Simulation summary

Q: What does r²SCAN+U give for triclinic MgV5O10 (No. 1)?
A: The elastic tensor component C45 is -14.6 GPa, the elastic tensor component C46 is -10.5 GPa and the elastic tensor component C56 is 3.1 GPa.

Task: estimate the r²SCAN result for triclinic Er2CuGe4O12 (No. 2).
Answer: elastic tensor component C24 -19.6 GPa, elastic tensor component C25 -9.3 GPa, elastic tensor component C26 -3.9 GPa, elastic tensor component C34 -27.0 GPa, elastic tensor component C35 -12.2 GPa and elastic tensor component C36 -40.1 GPa

Q: What does r²SCAN+rVV10 give for orthorhombic Sr5Ge2Te2 (No. 64)?
A: The elastic tensor component C44 is 28.4 GPa, the elastic tensor component C55 is 26.5 GPa and the elastic tensor component C66 is 18.3 GPa.

Task: estimate the r²SCAN result for monoclinic W2Co3Rh3 (No. 6).
Answer: elastic tensor component C44 107 GPa, elastic tensor component C55 119 GPa, elastic tensor component C66 113 GPa, elastic tensor component C15 3.9 GPa, elastic tensor component C25 10.6 GPa and elastic tensor component C35 -14.3 GPa

Q: What does r²SCAN+rVV10 give for orthorhombic Rb4Al2S5 (No. 33)?
A: The elastic tensor component C44 is 10.0 GPa, the elastic tensor component C55 is 10.4 GPa and the elastic tensor component C66 is 14.2 GPa.

Q: What does r²SCAN+rVV10 give for monoclinic Au2P2S6 (No. 12)?
A: The elastic tensor component C44 is 10.0 GPa, the elastic tensor component C55 is 5.5 GPa, the elastic tensor component C66 is 14.4 GPa, the elastic tensor component C15 is 1.8 GPa, the elastic tensor component C25 is -2.4 GPa and the elastic tensor component C35 is -0.1 GPa.

Task: estimate the r²SCAN result for orthorhombic ZnScGaO4 (No. 74).
Answer: elastic tensor component C44 97.5 GPa, elastic tensor component C55 98.3 GPa and elastic tensor component C66 53.7 GPa

Task: estimate the r²SCAN result for triclinic KYP2S6 (No. 2).
Answer: elastic tensor component C24 -6.6 GPa, elastic tensor component C25 3.2 GPa, elastic tensor component C26 -4.4 GPa, elastic tensor component C34 -5.4 GPa, elastic tensor component C35 -7.1 GPa and elastic tensor component C36 1.5 GPa